DFT results

Calculations on ordered Na0.5Li1.5CO3 [P-3m1] with DFT (PBEsol) yield a highest Γ-point phonon frequency of the simulation cell of 1466 cm⁻¹.
Calculations on MnV3Cr3Ru [Pmmm] with HSE06 hybrid DFT yield a highest Γ-point phonon frequency of the simulation cell of 360.9 cm⁻¹, a ν_VRH of 0.278, a speed of sound (longitudinal, polycrystalline) of 7.587 km/s, a v_t (polycrystal) of 4.207 km/s and a θ_D^el of 610.5 K.
Calculations on WSe3O12 [C2] with MACE-MPA-0 (machine-learned potential) yield a highest Γ-point phonon frequency of the simulation cell of 745.8 cm⁻¹ and a mixing enthalpy with respect to P6322 SeO3 and P6322 WO3 of -5.320 meV/atom.
With SevenNet-0 (machine-learned potential), we obtain for Al3VO6 [Cm] a highest Γ-point phonon frequency of the simulation cell of 743.3 cm⁻¹.
Calculations on Au3In3S3TeSe2 [Cm] with PET-OMat-S (machine-learned potential) yield a highest Γ-point phonon frequency of the simulation cell of 216.8 cm⁻¹ and a mixing enthalpy with respect to R3m AuInSTe and R3m AuInSSe of 3.728 meV/atom.
With PET-OMat-S (machine-learned potential), we obtain for ordered Zn0.3Cd0.1Hg0.6S0.2Te0.8 [Cm] a highest Γ-point phonon frequency of the simulation cell of 279.3 cm⁻¹.
Calculations on ordered Sn0.5Ge0.5TaO3 [C2] with MACE-MPA-0 (machine-learned potential) yield a highest Γ-point phonon frequency of the simulation cell of 713.4 cm⁻¹.
Calculations on Ru6GaGe [P-6m2] with DFT (PBEsol) yield a highest Γ-point phonon frequency of the simulation cell of 259.4 cm⁻¹.
With r2SCAN meta-GGA, we obtain for Zn12SiGe5O24 [P1] a highest Γ-point phonon frequency of the simulation cell of 919.8 cm⁻¹ and a mixing enthalpy with respect to R-3 Zn2SiO4 and R-3 Zn2GeO4 of 1.383 meV/atom.
Calculations on BaMgRu2O8 [I-4] with MACE-MPA-0 (machine-learned potential) yield a highest Γ-point phonon frequency of the simulation cell of 779.0 cm⁻¹.
With SevenNet-l3i5 (machine-learned potential), we obtain for Hf3S [I-4] (remark: doubtful) a highest Γ-point phonon frequency of the simulation cell of 235.0 cm⁻¹.
Calculations on Ba2UMnS5O [I4mm] with DFT (PBEsol) yield a highest Γ-point phonon frequency of the simulation cell of 573.5 cm⁻¹ and a maximum atom-resolved spin moment of 3.563 μB.
With PET-MAD-S 1.6 (machine-learned potential), we obtain for Ag4In2SbAsSe8 [Cm] a highest Γ-point phonon frequency of the simulation cell of 251.4 cm⁻¹ and a mixing enthalpy with respect to Aem2 Ag2InSbSe4 and Aem2 Ag2InAsSe4 of 0.676 meV/atom.
With DFT (PBEsol), we obtain for Ge5Sb3 [Pm-3m] a highest Γ-point phonon frequency of the simulation cell of 159.1 cm⁻¹.
Calculations on Sr2MgV2O8 [R-3m] with DFT (PBEsol) yield a highest Γ-point phonon frequency of the simulation cell of 1009 cm⁻¹.
Calculations on LaAl2SnSi [Cmcm] with PET-OMat-S (machine-learned potential) yield a highest Γ-point phonon frequency of the simulation cell of 336.7 cm⁻¹.
Calculations on ordered Cs0.5K0.5IO3 [Pm] with SevenNet-0 (machine-learned potential) yield a highest Γ-point phonon frequency of the simulation cell of 779.9 cm⁻¹.
With MACE-MPA-0 (machine-learned potential), we obtain for BaSrOsRhO6 [R3] a highest Γ-point phonon frequency of the simulation cell of 548.2 cm⁻¹ and a mixing enthalpy with respect to R-3 Sr2OsRhO6 and R-3 Ba2OsRhO6 of 11.57 meV/atom.
Calculations on CsTl2H3F6 [C2/m] with WC yield a highest Γ-point phonon frequency of the simulation cell of 1754 cm⁻¹ and a mixing enthalpy with respect to R-3m CsHF2 and R-3m TlHF2 of -0.325 meV/atom.
With PET-OMAD-S (machine-learned potential), we obtain for SrAgAlGa5 [P4mm] a highest Γ-point phonon frequency of the simulation cell of 308.2 cm⁻¹.
With PET-OMAD-S (machine-learned potential), we obtain for La4Ag3AuSi4 [Imm2] a highest Γ-point phonon frequency of the simulation cell of 279.4 cm⁻¹.
Calculations on Pb4SO7 [R3] with SevenNet-0 (machine-learned potential) yield a highest Γ-point phonon frequency of the simulation cell of 509.8 cm⁻¹.
With PET-MAD-S 1.6 (machine-learned potential), we obtain for Hf2TiVTa4Ge4 [Amm2] a highest Γ-point phonon frequency of the simulation cell of 269.0 cm⁻¹.
Calculations on Ca3CdZn2N2As2 [Pm] with PET-MAD-S 1.6 (machine-learned potential) yield a highest Γ-point phonon frequency of the simulation cell of 608.9 cm⁻¹.
With r2SCAN meta-GGA, we obtain for In3P2Sb [I-4m2] a highest Γ-point phonon frequency of the simulation cell of 314.9 cm⁻¹.
With r2SCAN meta-GGA, we obtain for CaGaBSnO6 [R3] a highest Γ-point phonon frequency of the simulation cell of 1123 cm⁻¹.
With r2SCAN+D3(BJ), we obtain for zinc germanate [R-3] a highest Γ-point phonon frequency of the simulation cell of 804.5 cm⁻¹.
With MACE-MPA-0 (machine-learned potential), we obtain for Ru4CoIr7 [C2] a highest Γ-point phonon frequency of the simulation cell of 194.3 cm⁻¹ and a mixing enthalpy with respect to Immm RuCo2 and Immm RuIr2 of -1.283 meV/atom.
With SevenNet-0 (machine-learned potential), we obtain for ZnSnSiO5 [C2/c] a highest Γ-point phonon frequency of the simulation cell of 930.0 cm⁻¹.
Calculations on ordered Cs0.4Na0.4Li0.2Br [C2/m] with PET-OMat-S+D3(BJ) (machine-learned potential) yield a highest Γ-point phonon frequency of the simulation cell of 205.7 cm⁻¹.
Calculations on Lu4SO7 [Cm] with r2SCAN+D4 yield a highest Γ-point phonon frequency of the simulation cell of 845.9 cm⁻¹ and a mixing enthalpy with respect to C2/m LuO2 and C2/m LuS2 of 211.4 meV/atom.
With PET-MAD-S 1.6 (machine-learned potential), we obtain for Ag8SbAsP [C2] a highest Γ-point phonon frequency of the simulation cell of 287.7 cm⁻¹.